Mn4GaAl5 in C2/m, (010) surface, 7.9 Å film by PBEsol -> γ_surf 1.91 J m⁻²
BaTiO3 in C2/c, (110) surface, 15.1 Å film by LDA (remark: doubtful: it includes the strain energy of another functional's geometry) -> γ_surf 0.68 J m⁻²
RbZnInAs2 in C2/m, (100) surface, 20.2 Å film by HISS (remark: doubtful: it includes the strain energy of another functional's geometry) -> γ_surf 0.40 J m⁻²
NpAsS in #129, (100) slab, 7.6 Å film by PBEsol+D3(BJ) (remark: doubtful: it includes the strain energy of another functional's geometry) -> γ_surf 1.98 J m⁻²
Nb5WMo4 in P4/mmm, (101) surface, 9.4 Å film by PBEsol -> γ_surf 3.39 J m⁻²
Ag4Cu in #129, (100) slab, 7.1 Å film by HSE12 (remark: doubtful: it includes the strain energy of another functional's geometry) -> γ_surf 0.98 J m⁻²
MgScS2 in #166, (11-20) slab, 3.6 Å film by PBEsol -> γ_surf 0.96 J m⁻²
Nb4VIr5 in P4/mmm, (110) surface, 8.0 Å film by r2SCAN -> γ_surf 3.01 J m⁻²
MgZrPd2 in P4/mmm, (110) surface, 4.5 Å film by mBEEF (remark: doubtful: it includes the strain energy of another functional's geometry) -> γ_surf 1.17 J m⁻²
kotulskite (palladium monotelluride) in #194, (10-10) slab, 7.2 Å film by PBEsol -> γ_surf 0.52 J m⁻²
TiVO4 in P21/m, (010) surface, 5.5 Å film by MACE-MPA-0+D3(BJ) (machine-learned potential) -> γ_surf 0.45 J m⁻²
In4GeS3 in #59, (100) slab, 8.3 Å film by LDA (remark: doubtful: it includes the strain energy of another functional's geometry) -> γ_surf 0.52 J m⁻²
AuAl in #62, (100) slab, 15.5 Å film by LDA (remark: doubtful: it includes the strain energy of another functional's geometry) -> γ_surf 1.39 J m⁻²
TiTaMo2 in Cmcm, (001) surface, 4.5 Å film by PBEsol -> γ_surf 2.70 J m⁻²
IrPtGe2 in #11, (001) slab, 18.6 Å film by HSE06 (remark: doubtful: it includes the strain energy of another functional's geometry) -> γ_surf 1.71 J m⁻²
Cu3Au-type ZrPt3, (111) slab, 4.6 Å film by HSE06 (remark: doubtful: it includes the strain energy of another functional's geometry) -> γ_surf 1.91 J m⁻²
Ti3GaO in #63, (110) slab, 11.8 Å film by MACE-MPA-0 (machine-learned potential) -> γ_surf 1.86 J m⁻²
Ta8Pt in #139, (100) slab, 19.2 Å film by r2SCAN -> γ_surf 3.35 J m⁻²
Mg2Zn3Ga4 in #69, (110) slab, 6.6 Å film by r2SCAN (remark: doubtful: the cells may differ in a second way, such as a distortion that only some of them made, so their differences needn't come from the stated change) -> γ_surf 0.74 J m⁻²
La4YAu5 in #123, (101) slab, 14.4 Å film by HSE06 (remark: doubtful: it includes the strain energy of another functional's geometry) -> γ_surf 1.03 J m⁻²
Hf3Zr2C2N3 in #107, (110) slab, 4.6 Å film by HSE06 (remark: doubtful: it includes the strain energy of another functional's geometry) -> γ_surf 1.80 J m⁻²
RhSn2 in #140, (101) slab, 10.6 Å film by rev-vdW-DF2 (remark: doubtful: it includes the strain energy of another functional's geometry) -> γ_surf 1.03 J m⁻²
Sr3YZn4 in #123, (110) slab, 5.3 Å film by r2SCAN -> γ_surf 0.67 J m⁻²
Pt2NiSi4 in #166, (11-20) slab, 5.7 Å film by HISS (remark: doubtful: it includes the strain energy of another functional's geometry) -> γ_surf 1.48 J m⁻²